First-principles data

With MACE-MPA-0 (machine-learned potential), we obtain for InPb$_{3}$Al$_{8}$ (P$\bar{3}$m1) (remark: doubtful: the cell and its end members may not have kept one structure) an E$_{mix}$ (ref. InAl$_{2}$ and PbAl$_{2}$, both P$\bar{3}$m1) of 4.484 meV atom⁻¹.